DFT results

[PBEsol] HfV2H4 (I41/a, no. 88): ΔE_f = -0.39 eV/atom
[r²SCAN] Sc5Co (Cmcm, no. 63): maximum on-site magnetic moment = 1.14 μB, magnetisation μ_0M = 0.18 T, magnitude of the spin polarisation of the Fermi-level density of states = 53 %, energy of the lowest non-ferromagnetic order relative to the ferromagnetic state = 7 meV per magnetic atom
[r²SCAN+rVV10] CsSc2Cl7 (P21/m): V/N = 27.6 Å^3/atom
[r²SCAN] Sc2TiRh5B2 (P4/mbm, no. 127): modulus of rigidity (G) = 107 GPa, Young's modulus of elasticity = 275 GPa